DFT results

Calculations on InGaAl2PN3 [Pm] with DFT-PBE yield a volume of 15.7 Å^3/atom.
Calculations on Ga2AlAsSb2 [No. 156] with DFT-r2SCAN yield a volume of 27.0 Å^3/atom.
Calculations on Ta2NbSb [No. 40] with DFT-PBE yield a volume of 18.6 Å^3/atom.
With DFT-PBEsol, we obtain for W3Mo2 [No. 12] a volume of 15.5 Å^3/atom.
Calculations on PtPdSi2 [No. 26] with DFT-PBEsol yield a volume of 14.7 Å^3/atom.
With SevenNet-0 (machine-learned potential), we obtain for MgSnO3 [No. 12] a volume of 12.8 Å^3/atom.
Calculations on defect chalcopyrite CdAl2Te4 [No. 82] with MS2 yield a volume of 32.3 Å^3/atom.
With MACE-MPA-0+D3(BJ) (machine-learned potential), we obtain for In4HfGeSi2O14 [Cm] a volume of 13.2 Å^3/atom.
With DFT-PBEsol, we obtain for MnFeCo6Si8 [No. 146] a volume of 10.7 Å^3/atom.
Calculations on In5AlN4P2 [Cm] with DFT-PBE yield a volume of 17.9 Å^3/atom.
With DFT-PBEsol, we obtain for SnSi3CGe3 [Amm2] a volume of 19.7 Å^3/atom.
Calculations on LaLuO3 [No. 11] with DFT-PBE yield a volume of 14.8 Å^3/atom.